First-principles data

LDA (VWN) predicts that bulk Janus 3R-MoSSe has a computed smallest direct gap of 1.644 eV.